DFT results

r2SCAN predicts that a neutral S vacancy (site 6 of 6) in CdZn7S6Te2 (No. 156) (48-atom cell) has a calculated largest eigenvalue gap in the neighborhood of the Fermi level of 0.474 eV and a calculated HOMO-LUMO energy gap ΔEHL of 0.474 eV.
HSE06 predicts that Mg2Sc2Ag3 (No. 166) (remark: doubtful: it includes the strain energy of another functional's geometry) has a formation enthalpy of -0.17 eV/atom.
PBEsol predicts that MnGa3 (No. 136) has a lattice parameter along the a axis of 6.151 Å, a unit cell dimension c of 6.728 Å, a crystallographic density Dx of 6.891 g/cm^3, an average nearest-neighbor distance of 2.395 Å and a minimum interatomic distance of 2.375 Å.
r2SCAN gives Cs2PtTe2 (No. 12) an average volume per atom of 38.8 Å³/atom.
r2SCAN predicts that a substitutional Ru impurity at the Ti site in rocksalt TiC (1 in 16) has a lattice parameter along the a axis of 4.322 Å, an average bond length at the dopant site (6 nearest neighbors) of 2.180 Å and a change in average atomic volume of -0.402 %.
r2SCAN predicts that Au2Ag8In (C2/m) has a lattice parameter along the a axis of 14.90 Å, a unit cell dimension b of 4.138 Å, a unit cell dimension c of 6.540 Å, a crystallographic density Dx of 11.70 g/cm^3, an average nearest-neighbor distance of 2.897 Å and a β (conventional cell) of 105.1 degrees.
HSE06 gives a (110)-oriented Y3ZnGa2 surface (No. 123) (7.4 Å film) a calculated electronic band gap of 0.00 eV.
HSE06+D3 gives a two-dimensional (2D) nanosheet of Pd3V2S8 (No. 164) (2 layers) a calculated electronic band gap of 2.42 eV.
MACE-MPA-0 (machine-learned potential) gives ZrNi2Sn (No. 194) (remark: without LO-TO splitting) a maximum zone-center phonon frequency (no LO-TO splitting) of 230 cm-1.
DD-r2SCANH predicts that MgZn2S3 (No. 31) has a calculated largest eigenvalue gap in the neighborhood of the Fermi level of 4.369 eV and a calculated HOMO-LUMO energy gap ΔEHL of 4.369 eV.
PET-OMAD-S (machine-learned potential) gives a substitutional Bi impurity at the Mo site (3-fold site) in HfMoCN (No. 157) (1 in 9) a substitution energy E_sub of 2.97 eV.
r2SCAN predicts that the (110) surface of Zr2RuPd (P4/mmm) (6.8 Å film) has a surface energy of 1.61 J/m^2.
r2SCAN+D3(BJ)-ATM gives a (100)-oriented RbLi2F3 surface (No. 139) (9.6 Å film) a calculated direct band gap of 6.757 eV.
r2SCAN+D3(BJ) gives a sheet of RuSe2 (C2/m) (2 layers) a calculated direct band gap of 0.820 eV.
HISS+SOC gives a (11-20)-oriented ZrMo2SiC4 surface (No. 156) (6.8 Å film) (remark: doubtful: it includes the strain energy of another functional's geometry) a surface energy of 2.15 J/m^2.
PET-MAD-S 1.6 (machine-learned potential) predicts that a (100)-oriented InAlAsSb surface (No. 31) (10.8 Å film) has a surface energy of 0.54 J/m^2.
r2SCAN+rVV10 predicts that Ni substituting for Pt in PtN2 (Pa-3) (1 in 16) has a substitution energy E_sub of 0.00 eV.
r2SCAN gives a (100)-oriented Pt3Cu4 surface (No. 139) (5.5 Å film) a vacuum work function of 5.46 eV.
optPBE-vdW predicts that TiTaCo6 (No. 25) has a mean density of states in a window of roughly ±0.4 eV centred on EF of 1.151 states/eV per atom, a spin polarization near EF of -43.99 % and a largest atomic spin magnetic moment of 1.172 Bohr magnetons.
HSE06 gives a substitutional I impurity at the Te site in HfPtSe2Te2 (No. 164) (1 in 8) a mean density of states in a window of roughly ±0.4 eV centred on EF of 0.214 states/eV per atom.
PET-OMat-S+D3(BJ) (machine-learned potential) gives a substitutional Si impurity at the C site in Y2CBr2 (No. 166) (1 in 7) a substitution energy E_sub of 0.44 eV.
MACE-MPA-0 (machine-learned potential) predicts that CsNa2TaSe3S (No. 8) has a bulk modulus B of 18 GPa.
PBEsol predicts that a substitutional K impurity at the Ba site in BaLaF5 (No. 15) (1 in 6) has a substitution energy E_sub of 6.67 eV.
BEEF-vdW gives a (010)-oriented HfNb2MoC4 surface (No. 12) (4.7 Å film) a vacuum work function of 4.23 eV.
PBEsol gives a (100)-oriented ThIrSi3 surface (No. 107) (8.5 Å film) a mean density of states in a window of roughly ±0.2 eV centred on EF of 0.344 states/eV per atom.
SevenNet-0 (machine-learned potential) gives V3FeMn2Ge2N2 (Fmm2) an average volume per atom of 11.3 Å³/atom.
r2SCAN predicts that a neutral O interstitial in YCu3O4 (Pm-3n) (32-atom cell) has a mean density of states in a window of roughly ±0.4 eV centred on EF of 0.384 states/eV per atom.
PET-OMat-S (machine-learned potential) gives VRhNiZn (No. 99) a formation enthalpy of -0.30 eV/atom.
PBEsol+DMFT predicts that Sc2Ni6B (No. 225) has a largest paramagnetic-state d-shell local moment at long times of 0.073 Bohr magnetons, a maximum instantaneous local moment of a d shell of 1.006 Bohr magnetons and an effective mass enhancement of 1.267.
r2SCAN gives a substitutional Si impurity at the Sb site in SrCaSb (No. 139) (1 in 10) a calculated HOMO-LUMO energy gap ΔEHL of 0.000 eV.
PBEsol predicts that a neutral S vacancy (site 4 of 4) in Cd5HgS4Se2 (P3m1) (36-atom cell, from the pure elements) has a ΔEf of 2.74 eV.
BEEF-vdW gives Ti2CAs (No. 166) a mean density of states in a window of roughly ±0.2 eV centred on EF of 0.692 states/eV per atom and an avg. Fermi velocity vF of 3.084 10⁵ m/s.